{"formula": "Mg4SSeTe2", "sg": "P-42m", "xc": "DFT-r2SCAN", "E_f [eV/atom]": -1.27}
{"formula": "GeHfSiTi", "sg": "Pmm2", "xc": "PET-OMAD-S (machine-learned potential)", "E_f [eV/atom]": -0.53}
{"formula": "B₂C₃O₃Zn₆", "sg": "Pmm2", "xc": "MACE-MPA-0 (machine-learned potential)", "E_f [eV/atom]": -0.11}
{"formula": "ClGaMnSe₂", "sg": "P2/m", "xc": "MACE-MPA-0 (machine-learned potential)", "remark": "not the ground state", "E_f [eV/atom]": -0.48}
{"formula": "WReSTe3", "sg": "P3m1", "xc": "DFT (LDA)", "remark": "doubtful: it includes the strain energy of another functional's geometry", "E_f [eV/atom]": -0.08}
{"formula": "HgZn2Te3", "sg": "P63mc", "xc": "DFT-PBEsol", "E_f [eV/atom]": -0.29}
{"formula": "indium silver oxide (InAgO)", "sg": "Cmme", "xc": "DFT-PBE", "remark": "doubtful: it includes the strain energy of another functional's geometry", "E_f [eV/atom]": -0.27}
{"formula": "SnGe2Te3", "sg": "P3m1", "xc": "SevenNet-l3i5 (machine-learned potential)", "E_f [eV/atom]": -0.15}